Simulation summary

crystal & symmetry & functional & remark & result \\
\hline
beta-Li$_{3}$TaO$_{4}$ & - & r2SCAN & - & energy gain on self-trapping of an excess electron 1.01 eV; electron polaron level below the CBM 2.49 eV; E$_{CBM}$ − E$_{level}$ for an electron self-trapped on tantalum 2.49 eV \\
orthorhombic KVO$_{3}$ & Pbcm & r2SCAN & - & energy gain on self-trapping of an excess electron 0.69 eV; electron polaron level below the CBM 1.67 eV; E$_{CBM}$ − E$_{level}$ for an electron self-trapped on vanadium 1.67 eV \\
tetragonal Cs$_{3}$WO$_{4}$F & I4/mcm & r2SCAN & - & energy gain on self-trapping of an excess electron 1.13 eV; electron polaron level below the CBM 2.76 eV; E$_{CBM}$ − E$_{level}$ for an electron self-trapped on tungsten 2.76 eV \\
KMoO2(PO4) & Fddd & r2SCAN & - & energy gain on self-trapping of an excess electron 0.87 eV; electron polaron level below the CBM 1.93 eV; E$_{CBM}$ − E$_{level}$ for an electron self-trapped on molybdenum 1.93 eV \\
rhombohedral Lu$_{2}$W$_{3}$O$_{12}$ & R$\bar{3}$c & r2SCAN & - & energy gain on self-trapping of an excess electron 0.79 eV; electron polaron level below the CBM 2.19 eV; E$_{CBM}$ − E$_{level}$ for an electron self-trapped on tungsten 2.19 eV \\
Na2WO4 & Fd-3m & r2SCAN & - & energy gain on self-trapping of an excess electron 1.10 eV; electron polaron level below the CBM 2.43 eV; E$_{CBM}$ − E$_{level}$ for an electron self-trapped on tungsten 2.43 eV \\
Ti(SO3)(SO4) & P3 & r2SCAN+rVV10 & - & energy gain on self-trapping of an excess electron 0.66 eV; electron polaron level below the CBM 1.56 eV \\
orthorhombic KNaMoO$_{4}$ & Fdd2 & r2SCAN & - & energy gain on self-trapping of an excess electron 0.99 eV; electron polaron level below the CBM 2.23 eV; E$_{CBM}$ − E$_{level}$ for an electron self-trapped on molybdenum 2.23 eV \\
MgMo2O7 & P21/c & r2SCAN & - & energy gain on self-trapping of an excess electron 0.58 eV; electron polaron level below the CBM 1.51 eV; E$_{CBM}$ − E$_{level}$ for an electron self-trapped on molybdenum 1.51 eV \\
CsVO2(OH)2 & Fdd2 & r2SCAN & - & energy gain on self-trapping of an excess electron 1.35 eV; electron polaron level below the CBM 3.38 eV; E$_{CBM}$ − E$_{level}$ for an electron self-trapped on vanadium 3.38 eV \\
triclinic Na$_{3}$CaTaO$_{5}$ & P$\bar{1}$ & r2SCAN & - & energy gain on self-trapping of an excess electron 1.00 eV; electron polaron level below the CBM 2.25 eV; E$_{CBM}$ − E$_{level}$ for an electron self-trapped on tantalum 2.25 eV \\
monoclinic KLiMoO$_{4}$ & Cc & r2SCAN & - & energy gain on self-trapping of an excess electron 0.98 eV; electron polaron level below the CBM 2.23 eV; E$_{CBM}$ − E$_{level}$ for an electron self-trapped on molybdenum 2.23 eV \\
orthorhombic Na$_{3}$VO$_{4}$ & Pmn2$_{1}$ & r2SCAN & - & energy gain on self-trapping of an excess electron 0.93 eV; electron polaron level below the CBM 1.98 eV; E$_{CBM}$ − E$_{level}$ for an electron self-trapped on vanadium 1.98 eV \\
triclinic CaVO$_{3}$(OH) & P1 & r2SCAN & - & energy gain on self-trapping of an excess electron 1.50 eV; electron polaron level below the CBM 3.25 eV; E$_{CBM}$ − E$_{level}$ for an electron self-trapped on vanadium 3.25 eV \\
orthorhombic RbVO$_{3}$ & Pbcm & r2SCAN & - & energy gain on self-trapping of an excess electron 0.63 eV; electron polaron level below the CBM 1.55 eV; E$_{CBM}$ − E$_{level}$ for an electron self-trapped on vanadium 1.55 eV \\
orthorhombic CsLiWO$_{4}$ & C222$_{1}$ & r2SCAN & - & energy gain on self-trapping of an excess electron 1.09 eV; electron polaron level below the CBM 2.76 eV; E$_{CBM}$ − E$_{level}$ for an electron self-trapped on tungsten 2.76 eV \\
trigonal RbAlMo$_{2}$O$_{8}$ & P$\bar{3}$m1 & r2SCAN & - & energy gain on self-trapping of an excess electron 0.85 eV; electron polaron level below the CBM 1.99 eV \\
Na5(N3)Cl4 & C2/m & r2SCAN & - & energy gain on self-trapping of an excess electron 1.80 eV; electron polaron level below the CBM 4.31 eV \\
rhombohedral Ba$_{2}$BiInO$_{6}$ & R$\bar{3}$ & r2SCAN & no self-trapped carrier was found & energy gain on self-trapping of an excess electron 0.00 eV \\
triclinic Na$_{4}$MoO$_{5}$ & P$\bar{1}$ & r2SCAN & - & energy gain on self-trapping of an excess electron 0.88 eV; electron polaron level below the CBM 1.94 eV; E$_{CBM}$ − E$_{level}$ for an electron self-trapped on molybdenum 1.94 eV \\
orthorhombic Li$_{3}$VO$_{4}$ & Pmn2$_{1}$ & r2SCAN & - & energy gain on self-trapping of an excess electron 0.94 eV; electron polaron level below the CBM 1.98 eV \\